{"formula": "CaPdVO5", "sg": "P-1", "case": "at 600 kelvin", "xc": "r2SCAN meta-GGA", "phonon frequency below which 50% of the heat is carried [cm-1]": 68, "phonon frequency below which 90% of the heat is carried [cm-1]": 539}
{"formula": "CeOs4P12", "sg": "Im-3", "case": "at 600 K", "xc": "r2SCAN meta-GGA", "phonon frequency below which 50% of the heat is carried [cm-1]": 56, "phonon frequency below which 90% of the heat is carried [cm-1]": 151}